GGA-PBE gives Nb$_{7}$Fe$_{6}$ mu phase a density of states N(E) averaged over approximately E$_{F}$ ± 0.4 eV of 1.103 states/eV per atom, a DOS spin polarization near E$_{F}$ of -13.09 % and a largest local spin magnetic moment μ$_{spin}$ of 1.286 Bohr magnetons.
rev-vdW-DF2 predicts that In2B3P5 (space group Fmm2) (at 0.5 GPa) has a volume per atom of 18.8 Å3/atom.
GGA-PBE predicts that AgIn2Sn (space group Cmmm) has a volume per atom of 25.2 Å3/atom.
GGA-PBEsol gives LaScNb$_{2}$O$_{8}$ (space group I$\bar{4}$) (-1.5% uniaxial strain along [001]) a computed bandgap energy of 3.46 eV.
LAK gives TiWAl (space group Fmm2) a density of states N(E) averaged over approximately E$_{F}$ ± 0.2 eV of 0.718 states/eV per atom.
GGA-PBE gives Ti2W3 (space group Fmmm) (-1.5% biaxial strain in the (010) plane) a volume per atom of 15.9 Å3/atom.
PET-OMat-S (machine-learned potential) predicts that Pb$_{4}$BeS$_{4}$Se (space group Cm) has an incompressibility of 25 GPa.
r²SCAN predicts that Mg$_{2}$ZnSn$_{2}$ (space group P2/c) (remark: doubtful) has a density of states N(E) averaged over approximately E$_{F}$ ± 0.2 eV of 0.351 states/eV per atom.
GGA-PBE gives VCrH (space group Cm) (+3% biaxial strain in the (001) plane) a cell parameter a of 4.464 Å, a unit-cell edge length b of 2.965 Å, a c-axis length of 4.256 Å, a theoretical density of 6.176 g cm⁻³, a mean nearest-neighbour (NN) spacing of 1.774 Å and a shortest Cr nearest-neighbour distance of 1.747 Å.
PET-OMat-S (machine-learned potential) predicts that MnRu$_{6}$Al (space group P4/mmm) has a volume per atom of 13.6 Å3/atom.
GGA-PBEsol gives WNbSi2 (space group R-3m) a density of states N(E) averaged over approximately E$_{F}$ ± 0.2 eV of 0.741 states/eV per atom and a ⟨v$_{F}$⟩ of 4.795 10⁵ m/s.
PET-OMat-S (machine-learned potential) predicts that TaNb$_{6}$N$_{7}$ (space group R$\bar{3}$) (at 6 GPa) has a volume per atom of 10.8 Å3/atom.